Simulation summary

r²SCAN predicts that the Σ25 (710)[001] symmetric tilt grain boundary in β-Sn (remark: r2SCAN puts another bulk phase lower; may depend on the cell's size; the boundary is a wide layer) has a r$_{void}$,max (void center to nearest nucleus) of 2.45 angstrom.